Simulation summary

| Formula | Space group | System | observed | Functional | Remark | Result |
|---|---|---|---|---|---|---|
| monoclinic Ti<sub>3</sub>Nb<sub>3</sub>W<sub>2</sub>O<sub>16</sub> (titanium niobium tungsten oxide) | C2/m | - | - | optB86b-vdW | - | formation energy -2.7 eV per atom |
| tetragonal ZnSb<sub>2</sub> (zinc antimonide) | I4<sub>1</sub>/amd | (001)-oriented surface | - | r2SCAN | - | work function 4.0 eV |
| rhombohedral intermetallic HfTi<sub>2</sub>Nb<sub>4</sub>Mo | R-3m | - | - | r2SCAN | - | density 8.63 g/cm³; energy above competing phases 48 meV/atom; cohesive energy 5.87 eV/atom; states at Fermi level 1.33 per eV per atom |
| trigonal C<sub>2</sub>Mg<sub>6</sub>O<sub>7</sub>Ti<sub>3</sub> | P-3m1 | - | - | r2SCAN | - | calculated band gap 0.0 eV |
| trigonal Cu<sub>5</sub>H<sub>10</sub>K<sub>7</sub>Si<sub>5</sub> | P321 | - | - | HSE06 | - | volume 24 Å³ per atom |
| hexagonal KTmO<sub>2</sub> (potassium thulium oxide) | P6<sub>3</sub>/mmc | - | - | HSE06 | 4f moments left out | net magnetic moment 0.0 μB per atom |
| rhombohedral AgTe<sub>3</sub> (silver telluride) | R-3m | - | - | r2SCAN+rVV10 | - | spin polarisation of the current, negative for the minority spin 0.00 %; root-mean-square Fermi velocity 9.44 10⁵ m/s; lowest plasma frequency of any direction 6.16 eV; resistivity times mean free path 10.9 10⁻¹⁶ Ω m²; resistivity times mean free path, along the best axis 8.3 10⁻¹⁶ Ω m²; resistivity times mean free path, along the worst axis 12.9 10⁻¹⁶ Ω m² |
| orthorhombic HfTiN (hafnium titanium nitride) | Cmmm | (021)-oriented surface | - | r2SCAN | - | work function 4.1 eV |
| MgMnPd | P4/nmm | - | - | r2SCAN | - | formation energy -0.4 eV per atom |
| monoclinic BaHgSnP<sub>2</sub> (barium mercury tin phosphide) | Cc | - | - | r2SCANh | - | calculated band gap 0.9 eV |
| rhombohedral AsCl<sub>2</sub>La<sub>2</sub> | R-3m | gap: HSE06, wavelength: 193, period: 100, width: 30, height: 150 | - | r2SCAN, with independent particles | - | film's refractive index n at 193 nm 2.15; film's extinction coefficient k at 193 nm 1.33 |
| hexagonal KNbO<sub>2</sub> (potassium niobium oxide) | P6<sub>3</sub>/mmc | - | - | r2SCAN | - | density 5.39 g/cm³; energy above competing phases 20 meV/atom; cohesive energy 5.57 eV/atom |
| monoclinic Be<sub>2</sub>Al<sub>2</sub>O<sub>5</sub> (beryllium aluminum oxide) | Cm | temperature: 300 | - | r2SCAN | - | lattice thermal conductivity along c at 300 K by the Boltzmann equation in r2SCAN 17.13 W/(m K) |
| GdAlO3 perovskite | Pnma | (112) surface | - | r2SCAN | - | surface energy 1.6 J/m² |
| hexagonal LiTiB<sub>4</sub> (lithium titanium boride) | P6/mmm | - | - | r2SCAN | - | shear modulus 122 GPa; Young's modulus 286 GPa |
| tetragonal Tc<sub>2</sub>Ge (technetium germanide) | I4/mmm | - | - | r2SCAN | - | volume 14 Å³ per atom |
| trigonal AsTe<sub>2</sub> | P-3m1 | - | - | r2SCAN+D4 | - | volume 29 Å³ per atom |
| Cd2GaNbO6 | P21/c | - | - | r2SCANh | - | static dielectric constant 37 |
| triclinic ordered Mg<sub>5.5</sub>Zn<sub>0.5</sub>NO<sub>10</sub>H<sub>7</sub>F<sub>4</sub> | P1 | - | - | r2SCAN+rVV10 | - | bulk modulus 49 GPa |
| rhombohedral intermetallic TiTaReOs | R-3m | (12-38)-oriented surface | - | r2SCAN | - | work function 4.0 eV |
| rhombohedral ordered BaHf<sub>0.375</sub>Zr<sub>0.625</sub>O<sub>3</sub> | R-3m | - | - | HSEsol | - | volume 14 Å³ per atom |
| trigonal Ti<sub>10</sub>Ta<sub>5</sub>C<sub>12</sub> (titanium tantalum carbide) | P31m | - | - | HSE06, intrinsic part, bands filled at 300 K | - | spin Hall conductivity in HSE06 -543 ħ/e S/cm; spin Hall conductivity in HSE06 with the spin along its own flow 61 ħ/e S/cm |
| Dy2IrAg | Fm-3m | - | - | r2SCAN | - | formation energy -0.7 eV per atom |
| Ba2InNbO6 | P4mm | - | - | r2SCAN+rVV10 | - | shear modulus 84 GPa; Young's modulus 211 GPa |
| cubic Zr<sub>3</sub>TiPt<sub>2</sub>N (zirconium titanium platinum nitride) | Fd-3m | - | - | r2SCAN | - | volume 16 Å³ per atom |
| cubic ScNi<sub>2</sub>Ge (scandium nickel germanide) | Fm-3m | - | - | isotropic Eliashberg theory in r2SCAN | - | superconducting temperature by isotropic Eliashberg theory 6.7 K |
| monoclinic yttrium tritelluride | P2<sub>1</sub>/m | wavelength: 795, thickness: 10 | - | r2SCAN+rVV10, for the best-conducting or the mean polarisation | above a zero of ε1 at 1.82 eV that is too damped to count | energy of the lowest plasmon for the best-conducting or the mean polarisation 16.42 eV |
| monoclinic ScSe<sub>2</sub> (scandium selenide) | C2/m | - | - | r2SCAN+rVV10 | - | formation energy -1.6 eV per atom |
| Mg3CdSb8 | C222 | - | - | r2SCAN+rVV10 | - | lattice thermal conductivity along a at 300 K by the Boltzmann equation in r2SCAN 2.89 W/(m K); lattice thermal conductivity along b at 300 K by the Boltzmann equation in r2SCAN 2.47 W/(m K); lattice thermal conductivity along c at 300 K by the Boltzmann equation in r2SCAN 1.56 W/(m K); free path beyond which half of the heat is carried at 300 K by the Boltzmann equation in r2SCAN 59.8 nm; mean lattice thermal conductivity with one isotope of each element at 300 K by the Boltzmann equation in r2SCAN 2.32 W/(m K); share of the heat-carrying phonons' scattering that is by four-phonon collisions at 300 K by the Boltzmann equation in r2SCAN 11.5 % |
| cubic hafnium monosilicide | F-43m | - | HfSi (Pnma): formation enthalpy -34 kcal/mol (298 K, listed as formation energy) | HSE06+D3 | - | formation energy 0.6 eV per atom |
| tetragonal BaZnPbSb (barium zinc lead antimonide) | I4/mmm | - | - | r2SCAN+rVV10 | - | bulk modulus 39 GPa |
| cubic CaNd<sub>3</sub>Te<sub>4</sub> (calcium neodymium telluride) | Pm-3m | - | - | r2SCAN | - | bulk modulus 57 GPa |